DFT results

According to MACE-MPA-0 (machine-learned potential), orthorhombic TaTi3Si8 (No. 21) has a highest zone-centre vibration of the computed cell of 373.8 cm⁻¹ and an energy of mixing from TiSi2 and TaSi2 in the Fddd structure of 4.929 meV/atom. At the HSE06 level, orthorhombic Rb2CaBrClI2 (No. 71) shows a highest zone-centre vibration of the computed cell of 267.5 cm⁻¹. According to HSE06+D3(BJ), orthorhombic TeSe3O8 (No. 40) has a highest zone-centre vibration of the computed cell of 940.8 cm⁻¹. At the r²SCAN level, monoclinic MgFe2O3 (No. 12) (at 4.5 GPa) (remark: not the ground state) shows a highest zone-centre vibration of the computed cell of 551.2 cm⁻¹ and a largest spin moment on one atom of 3.480 μB. At the rVV10 level, rhombohedral ZrF2 (No. 160) shows a highest zone-centre vibration of the computed cell of 441.7 cm⁻¹. According to LDA, trigonal K2SnCl6 (No. 164) (remark: doubtful: it relaxed to a cell whose proportions differ from the given one's by over 8%) has a highest zone-centre vibration of the computed cell of 306.7 cm⁻¹. At the PET-MAD-S 1.6 (machine-learned potential) level, orthorhombic MgHfCuIn (No. 44) shows a highest zone-centre vibration of the computed cell of 269.6 cm⁻¹. According to PET-OMat-S (machine-learned potential), LiMnBr4 (I-4) has a highest zone-centre vibration of the computed cell of 324.6 cm⁻¹. According to PET-MAD-S 1.6+D3(BJ) (machine-learned potential), PoSe2 (C2/m) has a highest zone-centre vibration of the computed cell of 198.6 cm⁻¹. At the r²SCAN level, tetragonal In4NPSb2 (No. 82) shows a highest zone-centre vibration of the computed cell of 470.7 cm⁻¹. At the HSE06 level, monoclinic AlB2AsPSb (No. 8) shows a highest zone-centre vibration of the computed cell of 702.2 cm⁻¹ and an energy of mixing from AlB2P2Sb and AlB2As2Sb in the P3m1 structure of 1.109 meV/atom. According to HSE06, orthorhombic LiFeCl4 (No. 65) has a highest zone-centre vibration of the computed cell of 368.9 cm⁻¹. According to PBEsol, tetragonal Cs2Na2Mg4Sb3As (No. 107) has a highest zone-centre vibration of the computed cell of 306.3 cm⁻¹ and an energy of mixing from CsNaMg2Sb2 and CsNaMg2As2 in the P4mm structure of 13.85 meV/atom. According to PBEsol, beta-cristobalite SiO2 (No. 122) has a highest zone-centre vibration of the computed cell of 1110 cm⁻¹. At the r²SCAN level, triclinic ZnCdAl3GaO8 (No. 2) shows a highest zone-centre vibration of the computed cell of 735.3 cm⁻¹ and an energy of mixing from ZnCdGa4O8 and ZnCdAl4O8 in the C2/m structure of 8.024 meV/atom. At the PBEsol level, 2H-CuAlO2 (No. 194) shows a highest zone-centre vibration of the computed cell of 834.4 cm⁻¹. According to r²SCAN, orthorhombic K2NaI2Br (No. 71) has a highest zone-centre vibration of the computed cell of 139.4 cm⁻¹. According to PBEsol, monoclinic Cs2CdZn2O4 (No. 12) has a highest zone-centre vibration of the computed cell of 455.8 cm⁻¹. According to PET-MAD-S 1.6 (machine-learned potential), Mo2Si (I4/mcm) has a highest zone-centre vibration of the computed cell of 461.4 cm⁻¹. According to HSE06, orthorhombic LaLuSe2F2 (No. 38) has a highest zone-centre vibration of the computed cell of 426.5 cm⁻¹ and an energy of mixing from LuSeF and LaSeF in the Cmcm structure of 30.09 meV/atom. According to r²SCAN, tetragonal RbHCl2 (No. 140) has a highest zone-centre vibration of the computed cell of 874.3 cm⁻¹. At the HSE06 level, monoclinic Sr4AsSe2I (No. 10) shows a highest zone-centre vibration of the computed cell of 167.2 cm⁻¹. At the PET-OMat-S (machine-learned potential) level, orthorhombic Sc2IrNi (No. 65) shows a highest zone-centre vibration of the computed cell of 316.7 cm⁻¹. According to r²SCAN, Rb2V2Br3Cl3 (Pm) (remark: not the ground state) has a highest zone-centre vibration of the computed cell of 314.1 cm⁻¹.